Computed values

cubic calcium titanate in #221, under 1.5 GPa by GLLB-SC (remark: doubtful) → orientationally averaged effective hole mass (harmonic average) 1.501 m0